Calculated properties

According to optB88-vdW//r²SCAN+rVV10, the reaction [C2H5S]* + Ru(tmm)(CO)3 → [C2H5S]Ru(tmm)(CO)2* + CO (Ru(tmm)(CO)3 = tricarbonyl(trimethylenemethane)ruthenium) at a full inhibitor layer of diethyl disulfide (bound by Et2S2 → 2 C2H5S*; 2.8 per nm²), less one molecule per cell, on TiN (100), bare (surface cell area 1.78 nm²) (remark: not checked against measurements; a higher saddle may lie on the way; from a constrained structure, not a true saddle) has a ΔE$_{TS}$ (vs. separated reactants) of 1.64 eV and an activation energy E$_{a}$ referenced to the adsorbed state of 2.55 eV. According to transition-state theory on rev-vdW-DF2//r²SCAN+rVV10, the reaction AlH3(NMe3) → AlH3* + NMe3 (AlH3(NMe3) = trihydrido(trimethylamine)aluminium) at a full inhibitor layer of (dimethylamino)trimethylsilane (bound by SiMe3(NMe2) + H* → SiC3H9* + C2H7N; 2.8 per nm²) on amorphous SiO2 with 4.1 OH per nm² (1.45 nm² cell, gas at 10 Pa) (remark: not checked against measurements; from a constrained structure, not a true saddle; one patch of a glass that a learned potential made; the products lie above the transition state; the slab has a lower form; with estimated vibrations) has an activation energy for reaction out of the adsorbed state from the Arrhenius equation at 250 °C of 0.54 eV, a log10 k$_{fwd}$ (k$_{fwd}$ in s⁻¹, adsorbed reactant) at 250 °C of 7.5 and a log10 of the reaction probability at 250 °C of -6.6. At the transition-state theory on optB88-vdW//r²SCAN+rVV10 level, the reaction MoOCl4 → MoOCl4* (in which the surface's O-H bond parts) on amorphous HfO$_{2}$ film surface with an areal OH density of 6.7/nm² (lateral cell area 1.19 nm², under 10 Pa of gas) (remark: r2SCAN+rVV10 missed its lab check on sticking probabilities; a structure isn't fully relaxed; includes a rearrangement of the surface; its electronic state is in doubt; one patch of a glass that a learned potential made; other bonds change too; with estimated vibrations) shows a log10 k$_{fwd}$ (k$_{fwd}$ in s⁻¹, adsorbed reactant) at 250 °C of -4.1. At the transition-state theory on r²SCAN+rVV10 level, the reaction Ru(tmm)(CO)3 → C7H5O3Ru* + H* (by C-H scission; Ru(tmm)(CO)3 = tricarbonyl(trimethylenemethane)ruthenium) at a full inhibitor layer of butyltrihydroxysilane (bound by Si(nBu)(OH)3 → SiC4H11O3* + ½ H2; 5.1 per nm²) on clean (0001) surface of ruthenium (lateral cell area 1.57 nm², under 10 Pa of gas) (remark: not checked against measurements; from a constrained structure, not a true saddle; the inhibitors move aside, over an unknown barrier; with estimated vibrations) shows an activation energy for reaction out of the adsorbed state from the Arrhenius equation at 250 °C of 3.67 eV, a log10 of the attempt frequency for reaction from the adsorbed state in s⁻¹ at 250 °C of 12.5, a log10 k$_{fwd}$ (k$_{fwd}$ in s⁻¹, adsorbed reactant) at 250 °C of -22.9 and a log10 of the reaction probability at 250 °C of -37.5. According to r²SCAN+rVV10, the reaction [C6H6N]* + HfCp2Me2 → Me* + [C6H6N]Hf(C5H5)2Me* (HfCp2Me2 = bis(cyclopentadienyl)dimethylhafnium) at a full inhibitor layer of aniline (bound by aniline → C6H6N* + ½ H2; 2.7 per nm²) on bare W(110) (1.48 nm² cell) (remark: not checked against measurements) has a reaction energy before product desorption, relative to the separated reactants of -1.10 eV. According to optB88-vdW//r²SCAN+rVV10, the reaction Ru(EtCp)2 → Ru(EtCp)* + EtCp* (Ru(EtCp)2 = bis(ethylcyclopentadienyl)ruthenium) at a full inhibitor layer of p-toluidine (bound by toluidine → C7H8N* + ½ H2; 4.0 per nm²) on clean (111) surface of copper (surface cell area 1.48 nm²) (remark: not checked against measurements; a surface atom is drawn up, over an unknown barrier; from a constrained structure, not a true saddle; the inhibitors move aside, over an unknown barrier) has a ΔE$_{TS}$ (vs. separated reactants) of 3.05 eV and an activation energy E$_{a}$ referenced to the adsorbed state of 3.87 eV.